the second transition state for Si-N bond cleavage in the silicon nitride cluster model SiF3-NHSi(OH)3 by H3PO4 in water (3 further explicit waters, etchant at 1 mol/L, associative path; at this point: H transfer) was studied in B3LYP-D4/C-PCM, where its Si-N bond distance (bond to the leaving group) equals 1.796 Å and its absolute value of the imaginary frequency equals 970 cm⁻¹.
Within B3LYP-D4/C-PCM, the first transition state in aqueous cleavage of the Si-N bond of Si(NH2)2(OH)-NH2 (cluster model of silicon nitride) by HF with HCl (3 further explicit waters, etchant at 1 mol/L, its parts already together, associative path; at this point: Si-O forms) is found to have a Si-N bond distance (bond to the leaving group) of 1.832 Å, an absolute value of the imaginary frequency of 66 cm⁻¹, a silicon–oxygen separation along the forming bond of 2.948 Å and an entering group–reaction centre–leaving group angle of 165 deg.
the fourth transition state in the aqueous cleavage of the Si-N bond of Si(NH2)2(OH)-NHSiH3 (a cluster model of silicon nitride) by acid hydrolysis with H3O⁺ (2 further explicit waters, etchant at 1 mol/L, associative path; at this point: 2 H transfers) was studied in B3LYP-D4/C-PCM, where its Si-N bond distance (bond to the leaving group) equals 1.877 Å and its absolute value of the imaginary frequency equals 1074 cm⁻¹.
Within B3LYP-D4/C-PCM, the second intermediate in the aqueous cleavage of the Si-N bond of Si(NH2)3-NH2 (a cluster model of silicon nitride) by water (4 further explicit waters, in pure water, associative path; at this point: adduct) is found to have a Si-N bond distance (bond to the leaving group) of 2.082 Å, a d(Si–O) of the new bond of 1.752 Å and a new bond–leaving group bond angle of 176 deg.
the seventh transition state in the aqueous cleavage of the Si-N bond of Si(OSiH3)2(NH2)-NHSiH3 (a cluster model of silicon oxynitride) by HF with H3PO4 (3 further explicit waters, etchant at 1 mol/L, its parts already together, associative path; at this point: Si-N breaks) was studied in B3LYP-D4/C-PCM, where its Si-N bond distance (bond to the leaving group) equals 2.848 Å and its absolute value of the imaginary frequency equals 71 cm⁻¹.
the first intermediate in the aqueous cleavage of the Si-N bond of SiF3-NHSiF3 (a cluster model of silicon nitride) by OH⁻ (3 further explicit waters, etchant at 1 mol/L, associative path; at this point: adduct) was studied in B3LYP-D4/C-PCM, where its Si-N bond distance (bond to the leaving group) equals 1.751 Å, its d(Si–O) of the new bond equals 1.663 Å and its new bond–leaving group bond angle equals 123 deg.
the second intermediate in the aqueous cleavage of the Si-N bond of SiF3-NHBH2 (a cluster model of SiBN) by water (3 further explicit waters, in pure water, associative path; at this point: adduct) was studied in B3LYP-D4/C-PCM, where its Si-N bond distance (bond to the leaving group) equals 2.086 Å, its d(Si–O) of the new bond equals 1.632 Å and its new bond–leaving group bond angle equals 86 deg.
the fifth transition state in the aqueous cleavage of the Si-N bond of Si(NHSiH3)(NH2)2-NH2 (a cluster model of silicon nitride) by HF with H3PO4 (3 further explicit waters, etchant at 1 mol/L, its parts already together, associative path; at this point: Si-N breaks) was studied in B3LYP-D4/C-PCM, where its Si-N bond distance (bond to the leaving group) equals 3.233 Å and its absolute value of the imaginary frequency equals 86 cm⁻¹.
the third transition state of H3PO4-aided water attack on the silicon nitride model cluster SiF3-NHSi(OH)3 in aqueous solution (Si–N cleavage pathway) (3 further explicit waters, etchant at 1 mol/L, associative path; at this point: Si-O forms) was studied in B3LYP-D4/C-PCM, where its Si-N bond distance (bond to the leaving group) equals 1.921 Å, its absolute value of the imaginary frequency equals 77 cm⁻¹, its silicon–oxygen separation along the forming bond equals 3.035 Å and its entering group–reaction centre–leaving group angle equals 69 deg.
the second transition state for Si-N bond cleavage in the silicon nitride cluster model Si(OH)3-NH2 by H3PO4 in water (no further explicit waters, etchant at 1 mol/L, associative path; at this point: Si-N breaks) was studied in B3LYP-D4/C-PCM, where its Si-N bond distance (bond to the leaving group) equals 3.040 Å and its absolute value of the imaginary frequency equals 141 cm⁻¹.
the intermediate formed in water when OH⁻ cleaves the Si-N bond of Si(NH2)3-NH2 (cluster model of Si3N4) (no further explicit waters, etchant at 1 mol/L, associative path; at this point: adduct) was studied in B3LYP-D4/C-PCM, where its Si-N bond distance (bond to the leaving group) equals 1.771 Å, its d(Si–O) of the new bond equals 1.852 Å and its new bond–leaving group bond angle equals 87 deg.
Within B3LYP-D4/C-PCM, the third TS in breaking the Si-N bond of the SiCN model cluster SiF3-NHCH3 with F⁻ ions in water (3 further explicit waters, etchant at 1 mol/L, associative path; at this point: 3 H transfers) is found to have a Si-N bond distance (bond to the leaving group) of 1.851 Å and an absolute value of the imaginary frequency of 826 cm⁻¹.
Within B3LYP-D4/C-PCM, the third transition state in the aqueous cleavage of the Si-N bond of Si(NH2)2(OH)-NHSiH3 (a cluster model of silicon nitride) by H3PO4 (2 further explicit waters, etchant at 1 mol/L, associative path; at this point: 2 H transfers) is found to have a Si-N bond distance (bond to the leaving group) of 1.847 Å and an absolute value of the imaginary frequency of 670 cm⁻¹.
Within B3LYP-D4/C-PCM, the third transition structure of aqueous F⁻ cleaving the Si-N bond of SiF3-NHSiH3 (silicon nitride cluster model) (4 further explicit waters, etchant at 1 mol/L, associative path; at this point: 2 H transfers) is found to have a Si-N bond distance (bond to the leaving group) of 1.885 Å and an absolute value of the imaginary frequency of 1087 cm⁻¹.
Within B3LYP-D4/C-PCM, the first intermediate in the aqueous cleavage of the Si-N bond of Si(OSiH3)3-NHSiH3 (a cluster model of silicon oxynitride) by H2F3⁻ (3 further explicit waters, etchant at 1 mol/L, associative path; at this point: adduct) is found to have a Si-N bond distance (bond to the leaving group) of 1.751 Å, a d(Si–F) of the new bond of 1.781 Å and a new bond–leaving group bond angle of 87 deg.